Formula & Symmetry & Case & Functional & Remark & Result \\
\hline
monoclinic Ba7Sb4O & C2/m, #12 & neutral barium vacancy (VBa) (site 4 of 4), 36 atoms per supercell, pure elements as reference & HSE06 & doubtful: it includes the strain energy of another functional's geometry & defect formation energy 3.17 eV \\
YPdAs & - & (100) film, around 14 Å in thickness, indices relative to the ordered structure's axes, outermost Y exchanged for Sc & PBEsol & - & density of states within about 0.2 eV of the Fermi energy 0.265 states/eV per atom \\